We ran r2SCAN meta-GGA on Ge on Si's site next to interstitial O in α-quartz SiO2 (space group P3221) (charge +2, C1 symmetry, atom: the defect's O, with 1 O as neighbours) and found that its largest eigenvalue of the on-site force-constant matrix (all other atoms held fixed) is 66.2 eV/Å², its on-site IFC (intermediate axis, other atoms fixed) is 2.63 eV/Å² and its self-force constant along the softest principal axis with the rest of the lattice frozen is 0.67 eV/Å².
When SiIN(C(CH3)(NCH(CH3)2))(CH(CH3)2) adsorbed on Si-terminated NiSi2(111) is calculated with RPBE//rev-vdW-DF2 (remark: the same calculation in rev-vdW-DF2 missed its lab check), the ΔE_form against gas-phase CH4, NH3, SiH4, HI and H2 is 8.19 eV.